We ran vdW-DF-C09 on InScGa2O6 in R3 and found that its theoretical width of the largest electronic gap close to EF is 2.817 eV and its theoretical occupied-unoccupied gap is 2.817 eV.